Computed values

formula & space group & case & method & remark & net magnetization [μB/atom] \\
\hline
cubic tetranickel nitride & - & -1.6% biaxial strain in the (001) plane & OFR2 & - & 0.26 \\
PtNi5 & No. 187 & +0.75% biaxial strain in the (0001) plane & hybrid DFT (HSE06) & - & 0.98 \\
alpha-oxygen & - & at 3 GPa & rev-vdW-DF2 & - & 1.00 \\
Cs2MoF5 & No. 123 & - & r²SCANh & not the ground state & 0.38 \\
MnFeZnAl3 & I4/mmm & - & DFT-PBEsol & - & 0.26 \\
Ag2CoSnS4 & I-42m & +0.8% biaxial strain in the (100) plane & hybrid DFT (HSE06) & - & 0.00 \\
SnVS4 & No. 160 & on the lattice of SnMoS4 & DFT (LDA) & - & 0.05 \\
Fe2Co & No. 139 & at 12 GPa & PBEsol+SOC & - & 2.30 \\
Pd7Co & No. 225 & - & DFT (LDA) & - & 0.52 \\
Co4Al3Sn & No. 123 & on the lattice of Co4Al3Ge & DFT (r2SCAN) & - & 0.20 \\
TiVBr6 & No. 162 & on the lattice of HfVBr6 & HISS & - & 0.00 \\
HfCo2In & No. 225 & - & DFT (r2SCAN) & - & 0.29 \\